Simulation summary

crystal	symmetry	case	functional	remark	result
AlZnZr₂	-	thin (010)-oriented layer, about 8 Å thick (on the ordered crystal's own axes)	HSE	-	work function Φ 3.28 eV
AuCsSeTe₂	C2/c	-	r²SCAN	-	formation energy per atom -0.54 eV/atom
Sn3Si5	Pm	neutral O interstitial, 32-atom cell	HISS	-	calculated largest gap near EF 1.068 eV; calculated energy of the lowest unoccupied state relative to the highest occupied state 1.068 eV
Mo₃S₄Te₄V	Pm	arsenic at the tellurium position (site 3 of 4), 1 in 8	r2SCAN+D3(BJ)	-	substitution energy 0.42 eV
Ga₂In₅Sn₄	C2/m	neutral tin vacancy (8-fold site), 33-atom cell	HISS	-	average DOS within approximately ±0.4 eV of the Fermi level 0.399 states/eV per atom
GaIn₂P₃	Cm	neutral indium vacancy (site 3 of 4), 36-atom cell, from the pure elements	r²SCAN	doubtful	ΔEf 4.42 eV
Cs₃H₆Ir (1 1 0) surface	Fm3̄m	9.5 Å film	HISS+SOC	-	calculated band gap Eg 2.52 eV
As₄Ga₅InP₂	Pmm2	neutral gallium-on-phosphorus antisite (site 2 of 2), 24-atom cell, from the pure elements	r2SCAN+D3(BJ)	doubtful: it includes the strain energy of another functional's geometry	ΔEf 2.48 eV
IrNbTaTi	F4̄3m	-	BLYP	doubtful: it includes the strain energy of another functional's geometry	formation energy per atom -0.47 eV/atom
RhCo2Ni	P4mm	(110) surface, 7.2 Å film	HSE	doubtful: the cells may be in different spin or electronic states, so their differences needn't come from the stated change	work function Φ 4.21 eV
MgSeTe₃Zn₃	R3m	neutral zinc-on-tellurium antisite (site 3 of 3), 32-atom cell, from the pure elements	MACE-MPA-0 (machine-learned potential)	-	ΔEf 2.88 eV
BrI₂Na₃	Immm	-	rVV10	-	calculated band gap Eg 3.23 eV
Au₂Ca₂GaMg₃	Cm	-	SevenNet-0 (machine-learned potential)	-	bulk modulus 47 GPa
C₁₅Hf₂Nb₁₆	C2/m	middle pair	HSE12	doubtful: it includes the strain energy of another functional's geometry	E(pair) − E(isolated defects) 0.038 eV
GaRh₇	Fm3̄m	neutral boron interstitial, 32-atom cell, Ga-rich	TM	doubtful: it includes the strain energy of another functional's geometry	ΔEf 0.44 eV
AgCuHgS₄Si (1 0 0) surface	I4̄	13.8 Å film	r²SCAN	-	E_surf 0.65 J m-2